Calculated properties

rev-vdW-DF2 run on CH3N(CH2)CHCH adsorbed on CoSi2(110) exposing both Co and Si atoms finished: net Bader charge on the adsorbate = -1.67 e, work function change on adsorption (one adsorbate per 1.21 nm²) = -0.87 eV, highest harmonic wavenumber of the adsorbate = 3043 cm-1